Q: What does PBEsol give for HfNi6Ge4 (P-6m2)?
A: The elastic constant C33 is 267.8 GPa, the elastic constant C44 is 78.14 GPa, the Poisson's ratio (Hill average) is 0.350, the longitudinal speed of sound in a polycrystal is 5.270 km/s, the transverse speed of sound in a polycrystal is 2.533 km/s and the elastic Debye temperature is 362.2 K.